Simulation summary

[r²SCAN ΔSCF on r²SCAN+rVV10 geometries] dried a-SiO₂ with strained, exposed Si atoms and 1.4 free OH groups per nm², C atom (in C6H16NSi; bonded to H, N and 2 C; one of 2 alike) of reacted SiH3(NiPr2) (split into C6H16NSi (on O) and H (on Si)), surface concentration Γ = 0.69 nm⁻² (remark: its lab check passed, but had no case like this; one small patch, and a learned potential made the glass; the surface is metastable, as it has a lower form; other products may be lower): C 1s core ionization energy (relative to the vacuum level of the surface with no adsorbate, calibrated using one experimental peak) = 291.20 eV